{"compound": "5-layer stack of BN in Ab Ba Ab Ba Ab stacking", "system": "stacking listed bottom to top, anions in uppercase", "method": "r²SCAN+rVV10", "remark": "not checked against measurements", "conduction band minimum at M relative to the top vacuum level [eV]": -1.226, "fraction of the CBM state localized on layer 1 from the bottom [%]": 6, "fraction of the CBM state localized on layer 2 from the bottom [%]": 25, "fraction of the CBM state localized on layer 3 from the bottom [%]": 37, "fraction of the CBM state localized on layer 4 from the bottom [%]": 25, "fraction of the CBM state localized on layer 5 from the bottom [%]": 6}
{"compound": "5-monolayer-thick MoS2 film stacked AbA/BcB/AbA/CaC/AcA from bottom to top", "system": "stacking listed bottom to top, anions in uppercase", "method": "r²SCAN+rVV10", "remark": "not checked against measurements", "vacuum-aligned CBM at K (top-side vacuum reference) [eV]": -4.387, "fraction of the CBM state localized on layer 1 from the bottom [%]": 0.00, "fraction of the CBM state localized on layer 2 from the bottom [%]": 0.00, "fraction of the CBM state localized on layer 3 from the bottom [%]": 0.00, "fraction of the CBM state localized on layer 4 from the bottom [%]": 100, "fraction of the CBM state localized on layer 5 from the bottom [%]": 0.00}
{"compound": "5-layer WS2 with AbA BaB AcA BaB AbA stacking", "system": "stacking listed bottom to top, anions in uppercase", "method": "HSE06 on r²SCAN+rVV10 geometries", "remark": "not checked against measurements", "vacuum-aligned CBM at fractional position 0.53 along Γ→K (top-side vacuum reference) [eV]": -3.808, "fraction of the CBM state localized on layer 1 from the bottom [%]": 12, "fraction of the CBM state localized on layer 2 from the bottom [%]": 26, "fraction of the CBM state localized on layer 3 from the bottom [%]": 23, "fraction of the CBM state localized on layer 4 from the bottom [%]": 26, "fraction of the CBM state localized on layer 5 from the bottom [%]": 12}
{"compound": "5-layer stack of WSe2 in AbA BcB CbC BcB CbC stacking", "system": "stacking listed bottom to top, anions in uppercase", "method": "HSE06 on r²SCAN+rVV10 geometries", "remark": "not checked against measurements", "vacuum-aligned CBM at fractional position 0.53 along Γ→K (top-side vacuum reference) [eV]": -3.633, "fraction of the CBM state localized on layer 1 from the bottom [%]": 8, "fraction of the CBM state localized on layer 2 from the bottom [%]": 22, "fraction of the CBM state localized on layer 3 from the bottom [%]": 34, "fraction of the CBM state localized on layer 4 from the bottom [%]": 27, "fraction of the CBM state localized on layer 5 from the bottom [%]": 10}
{"compound": "5-layer stack of InSe in AbbA BccB AbbA BccB AbbA stacking", "system": "stacking listed bottom to top, anions in uppercase", "method": "rev-vdW-DF2 with spin-orbit coupling", "remark": "not checked against measurements", "EC(Γ) − E_vac,top [eV]": -5.057, "fraction of the CBM state localized on layer 1 from the bottom [%]": 18, "fraction of the CBM state localized on layer 2 from the bottom [%]": 22, "fraction of the CBM state localized on layer 3 from the bottom [%]": 22, "fraction of the CBM state localized on layer 4 from the bottom [%]": 22, "fraction of the CBM state localized on layer 5 from the bottom [%]": 18}